First-principles data

At the r2SCAN+rVV10 level, InCd (P4/mmm) shows a net spin moment of 0.00 μB per atom.